Simulation summary

| Formula | Case | Functional | Remark | Result |
|---|---|---|---|---|
| dimerized Si(100)-(2×1) with one terminal Si-Cl bond per dimer atom | etch step (*Si)2(*SiCl)SiCl + NH3(g) → (*Si)2(*SiCl)Si(NH2) + HCl(g) (NH3 replacing Cl), A_cell = 1.18 nm² | RPBE//r2SCAN+rVV10 | r2SCAN+rVV10 missed its lab check on barriers; a higher saddle may lie on the way; the saddle covers only a later part of the step; the saddle covers only part of the step | E(TS) − E(adsorbed products) 0.49 eV |
| hydroxylated α-cristobalite SiO₂(101) with 4.9 single silanols per nm² | reaction O-SiMe3* + SiH2Cl2 → O-SiH2Cl* + SiMe3Cl (inhibitor's displacement; following O-H* + SiMe3(NMe2) → O-SiMe3* + HNMe2; the grafted Si is bonded to one O of the surface), in-plane supercell area 1.63 nm² | ωB97M-V//r2SCAN+rVV10 | not checked against measurements; other bonds change too | reverse activation barrier measured from the adsorbed final state 2.12 eV |